{"formula": "otherwise H-covered Si(001)-2×1", "case": "reaction Br* + H* → HBr(g) (recombinative desorption) at the two atoms of one dimer (Si-Br and Si-H), 2.36 nm² cell", "xc": "r2SCAN+rVV10", "remark": "this method missed its lab check on barriers; a lower path may exist", "ΔE‡ [eV]": 3.01, "reverse barrier from the adsorbed products [eV]": 0.22, "overall energy barrier including desorption (largest rise from any state to a later one) [eV]": 3.15}
{"formula": "a-SiO2 with 4.1 OH/nm²", "case": "etch step (*O)3Si(OH) + HI(g) → (*O)3SiI + H2O(g) (HI replacing OH), at a site where one Si atom starts bonded to O at 1.59, O at 1.61, O at 1.64, O at 1.65 Å, 1.45 nm² cell", "xc": "r2SCAN+rVV10", "remark": "this method missed its lab check on barriers; a lower path may exist; one patch of a glass that a learned potential made; one site of one small amorphous model; the surface is metastable, as it has a lower form", "reaction barrier with respect to the adsorbed reactant [eV]": 1.62, "transition-state energy relative to the separated reactants [eV]": 1.22, "reverse barrier from the adsorbed products [eV]": 1.10}